First-principles data

r²SCAN-D4//ωB97X-D3(BJ) predicts that the gas-phase reaction e + WCl2(OH) → OH⁺ + WCl2 + 2e (remark: not checked against measurements; a ground state's spin is unsure) has a thermochemical threshold energy at 0 K of 17.84 eV.
PBEsol ΔSCF on r²SCAN+rVV10 geometries gives a surface Ru atom (bonded to 9 Ru, and to Cl of the adsorbate; 1.2 Å below the adsorbate-free surface's top heavy atom; one of 4 alike) beside reacted Si2Cl6 (split into Cl4Si2 (on O and Ru) and 2 × Cl (on Ru)) on Ru(0001), with a quarter layer of O in hcp hollows (2×2) (coverage 0.99 per nm²) (remark: its lab check passed, but had no case like this; other products may be lower) a core-level Ru 3d5/2 binding energy (from the Fermi level, calibrated to one measured line) of 279.71 eV and a core-level Ru 3d5/2 binding-energy shift (relative to the substrate's own line) of -0.29 eV.